Computed values

When trigonal Ni$_2$GaAl$_2$ (P$\bar{3}$m1) is calculated with PBEsol, the ρ is 5.93 g cm⁻³, the energy relative to the most stable decomposition products is 8 meV/atom and the electronic DOS g(E$_F$) is 0.27 per eV per atom.
When wurtzite-stannite CZGeS (Pmn21) is calculated with r²SCAN+rVV10, the ρ is 4.46 g cm⁻³, the energy relative to the most stable decomposition products is 6 meV/atom and the atomization energy per atom is 3.85 eV/atom. Measurements on Cu2ZnGeS4 (Pmn21) find a density of 4.34 g/cm³ (orthorhombic, experimental density).
When trigonal MoTeSe (P$\bar{3}$m1) is calculated with r²SCAN+rVV10, the ρ is 7.13 g cm⁻³, the energy relative to the most stable decomposition products is 38 meV/atom and the atomization energy per atom is 4.23 eV/atom.
When hexagonal Zr$_5$Pb$_3$ (P6$_3$/mcm) is calculated with r²SCAN, the ρ is 9.47 g cm⁻³, the energy relative to the most stable decomposition products is -15 meV/atom, the atomization energy per atom is 4.98 eV/atom and the electronic DOS g(E$_F$) is 0.54 per eV per atom.
We ran r²SCAN on Ca3N2 (Ia-3) and found that its ρ is 2.66 g cm⁻³, its energy relative to the most stable decomposition products is -63 meV/atom and its atomization energy per atom is 4.12 eV/atom. Measurements on it find a density of 2.63 g/cm³ (given as specific gravity).
We ran r²SCAN+rVV10 on monoclinic NaAsS$_2$ (P2$_1$/c) and found that its ρ is 2.96 g cm⁻³, its energy relative to the most stable decomposition products is -43 meV/atom and its atomization energy per atom is 3.30 eV/atom. Measurements on NaAsS2 (P21/c) find a density of 2.86 g/cm³ (monoclinic, directly measured density).
When cubic Tl$_2$TcCl$_6$ (Fm$\bar{3}$m) is calculated with r²SCAN, the ρ is 4.96 g cm⁻³, the energy relative to the most stable decomposition products is -118 meV/atom and the atomization energy per atom is 3.21 eV/atom.
We ran r²SCAN on tetragonal Li$_2$ThAu$_4$ (I4/mmm) and found that its ρ is 12.95 g cm⁻³, its energy relative to the most stable decomposition products is -47 meV/atom, its atomization energy per atom is 3.92 eV/atom and its electronic DOS g(E$_F$) is 0.46 per eV per atom.
We ran r²SCAN on trigonal SrSiTeO$_6$ (P312) and found that its ρ is 4.88 g cm⁻³, its energy relative to the most stable decomposition products is 9 meV/atom and its atomization energy per atom is 5.17 eV/atom.
When melilite-type La$_2$Be$_2$GeO$_7$ is calculated with r²SCAN, the ρ is 5.45 g cm⁻³, the energy relative to the most stable decomposition products is -21 meV/atom and the atomization energy per atom is 6.37 eV/atom.
We ran r²SCAN+rVV10 on Ba2Hg3Sn (Cm) and found that its ρ is 8.90 g cm⁻³, its energy relative to the most stable decomposition products is -10 meV/atom, its atomization energy per atom is 2.36 eV/atom and its electronic DOS g(E$_F$) is 0.44 per eV per atom.
We ran r²SCAN on monoclinic Gd$_2$Fe$_{12}$P$_7$ (Pm) and found that its ρ is 7.32 g cm⁻³, its energy relative to the most stable decomposition products is 40 meV/atom, its atomization energy per atom is 4.72 eV/atom and its electronic DOS g(E$_F$) is 0.47 per eV per atom.
When tetragonal ScPt$_2$ (I4$_1$/amd) is calculated with r²SCAN, the ρ is 14.77 g cm⁻³, the energy relative to the most stable decomposition products is -27 meV/atom, the atomization energy per atom is 6.35 eV/atom and the electronic DOS g(E$_F$) is 0.35 per eV per atom.
We ran r²SCAN on Ca3Co4Ge4 (I-43m) and found that its ρ is 5.58 g cm⁻³, its energy relative to the most stable decomposition products is 19 meV/atom, its atomization energy per atom is 4.13 eV/atom and its electronic DOS g(E$_F$) is 0.52 per eV per atom.
We ran r²SCAN+D4 on orthorhombic Ge$_2$Po (Cmcm) and found that its ρ is 6.78 g cm⁻³, its energy relative to the most stable decomposition products is 85 meV/atom and its electronic DOS g(E$_F$) is 0.178 per eV per atom.
When triclinic AcBN$_2$ (P$\bar{1}$) is calculated with r²SCAN, the ρ is 7.90 g cm⁻³, the energy relative to the most stable decomposition products is -17 meV/atom and the atomization energy per atom is 6.32 eV/atom.
We ran r²SCAN+rVV10 on Ag2BeSnSe4 (I-42m) and found that its ρ is 5.68 g cm⁻³, its energy relative to the most stable decomposition products is 54 meV/atom and its atomization energy per atom is 3.46 eV/atom.
When ilmenite NiTiO3 (R-3) is calculated with r²SCAN+U, the ρ is 5.07 g cm⁻³ and the energy relative to the most stable decomposition products is -7 meV/atom. Experimentally, NiTiO3 (R-3) has a density of 5.08 g/cm³.
When triclinic BiSbO$_4$ (P$\bar{1}$) is calculated with r²SCAN, the ρ is 8.13 g cm⁻³, the energy relative to the most stable decomposition products is 31 meV/atom and the atomization energy per atom is 4.15 eV/atom.
When tetragonal CaScRh$_2$ (P4/mmm) is calculated with r²SCAN, the ρ is 6.69 g cm⁻³, the energy relative to the most stable decomposition products is 20 meV/atom, the atomization energy per atom is 4.97 eV/atom and the electronic DOS g(E$_F$) is 0.34 per eV per atom.
We ran r²SCAN on orthorhombic Ca$_3$Bi$_2$O (Cmcm) and found that its ρ is 5.74 g cm⁻³, its energy relative to the most stable decomposition products is 33 meV/atom, its atomization energy per atom is 3.95 eV/atom and its electronic DOS g(E$_F$) is 0.13 per eV per atom.
When hexagonal CeMgAu (P$\bar{6}$2m) is calculated with r²SCAN, the ρ is 8.14 g cm⁻³, the energy relative to the most stable decomposition products is -41 meV/atom, the atomization energy per atom is 3.68 eV/atom and the electronic DOS g(E$_F$) is 0.93 per eV per atom.
We ran r²SCAN+rVV10 on tetragonal TiSn$_2$O$_4$ (P4$_2$/mbc) and found that its ρ is 5.47 g cm⁻³, its energy relative to the most stable decomposition products is 28 meV/atom and its atomization energy per atom is 5.58 eV/atom.
When monoclinic Nd$_3$GaTe$_2$ (C2/m) is calculated with HSE06, the ρ is 6.76 g cm⁻³ and the energy relative to the most stable decomposition products is 20 meV/atom.